First-principles data

Ac2Cl2O7Ta2 [C2/m, monoclinic] was studied in DFT-r2SCAN, where its volume equals 15.9 Å^3/atom.
Within DFT-r2SCAN, VCo4Al5 [P4/mmm] is found to have a volume of 12.1 Å^3/atom.
Within r²SCAN+U, FO3V2 [C2, monoclinic] is found to have a volume of 10.5 Å^3/atom.
Within r²SCAN+rVV10, BiNiZr [Pmma, orthorhombic] is found to have a volume of 22.1 Å^3/atom.
DyLi3Pm2Te6 [C2/m, monoclinic] was studied in r²SCAN+rVV10, where its volume equals 29.2 Å^3/atom.
Within DFT-r2SCAN, GePtSi2Sr [I4mm, tetragonal] is found to have a volume of 19.2 Å^3/atom.
Within DFT-r2SCAN, Ga9La3Pd2 [Immm, orthorhombic] is found to have a volume of 19.7 Å^3/atom.
Within DFT-r2SCAN, Pd12Sr [I4/mmm, tetragonal] is found to have a volume of 16.6 Å^3/atom.
Na2S6Sc2Zr [C2/m, monoclinic] was studied in DFT-r2SCAN, where its volume equals 21.9 Å^3/atom.
Within DFT-r2SCAN, PdRh3Te6 [R3] is found to have a volume of 23.7 Å^3/atom.
CaPdRhSn [F-43m, cubic] was studied in DFT-r2SCAN, where its volume equals 18.2 Å^3/atom.
Within DFT-r2SCAN, Pd4Pt5Rh2 [C2/m, monoclinic] is found to have a volume of 15.0 Å^3/atom.
Within DFT-r2SCAN, AuPtZr [I4mm, tetragonal] is found to have a volume of 18.1 Å^3/atom.
La2Pd3RhSi4 [P-4m2, tetragonal] was studied in DFT-r2SCAN, where its volume equals 18.1 Å^3/atom.
Within DFT-r2SCAN, LiS8V4 [C2/m, monoclinic] is found to have a volume of 18.2 Å^3/atom.
Within DFT-r2SCAN, 6H-AlCaSi is found to have a volume of 22.3 Å^3/atom.
Within DFT-r2SCAN, InPSc3 [Pm-3m, cubic] is found to have a volume of 23.3 Å^3/atom.
Within r²SCAN+rVV10, C24H30N4O6P2 [P-1] is found to have a volume of 8.7 Å^3/atom.
AuZr [P4/mmm, tetragonal] was studied in DFT-r2SCAN, where its volume equals 19.7 Å^3/atom.
Within DFT-r2SCAN, Sr2NiCuN [P4/mmm] is found to have a volume of 20.3 Å^3/atom.
Within DFT-r2SCAN, Al3C3Hf4Ti2 [C2/c, monoclinic] is found to have a volume of 15.6 Å^3/atom.
Within DFT-r2SCAN, AgAu2Cd4 [R-3m, rhombohedral] is found to have a volume of 20.4 Å^3/atom.
Within DFT-r2SCAN, Bi3Mg2Ni3Ta [Cc, monoclinic] is found to have a volume of 19.4 Å^3/atom.
Within DFT-r2SCAN, F11Hf2Sn [Ibam, orthorhombic] is found to have a volume of 14.2 Å^3/atom.